DFT results

Task: estimate the DFT (PBEsol) result for Ag1 Au1 O8 Re2 [No. 82] (remark: doubtful: the cell and its end members may not have kept one structure).
Answer: energy of mixing from AgReO4 and AuReO4 in the I41/a structure 0.345 meV/atom